First-principles data

crystal  method  remark  ΔE(terrace → step foot) [eV]
single Cu adatom at a close-packed step of fcc Co(100)  RPBE  -  -0.359
a single Mo adatom at an A step (with a square microfacet) of Cu(111)  r2SCAN+rVV10  the adatom is metastable, as it's lower once it enters or rearranges the surface  -0.782
single Rh adatom at an A-type step on Rh(111)  r2SCAN+rVV10  the slab's magnetism may be an artefact  -1.213
a single Rh adatom at a B step (with a triangular microfacet) of Ru(0001)  PBEsol  -  -0.768